DFT results

Compound	Symmetry	Case	Theory	Lattice constant a [Å]	Lattice constant c [Å]	Mean distance from the doped site to its 6 nearest neighbours [Å]	Change in volume per atom [%]
Hf₅Te₄	I4/m	substitutional I impurity at the Te site, 1 of 12 replaced	r2SCAN meta-GGA	10.73	3.778	2.979	-0.088